DFT results

1. RuPtCuAl$_{3}$ (I4/mmm, tetragonal): optB86b-vdW (remark: doubtful: it includes the strain energy of another functional's geometry) ΔH$_{mix}$ relative to Ru$_2$CuAl$_3$ (P4/mmm) and Pt$_2$CuAl$_3$ (P4/mmm) -35.35 meV atom⁻¹
2. RuPt3Cu2Al6 (I4mm): r²SCAN (remark: doubtful: the cell and its end members may not have kept one structure) ΔH$_{mix}$ relative to Ru$_2$CuAl$_3$ (P4/mmm) and Pt$_2$CuAl$_3$ (P4/mmm) -16.27 meV atom⁻¹